DFT results

| compound | space group | functional | remark | highest phonon wavenumber at q = 0 (without LO–TO splitting) [cm^-1] |
|---|---|---|---|---|
| monoclinic C7H4Cl2O | P2_1, monoclinic | rVV10 | without LO-TO splitting | 3128 |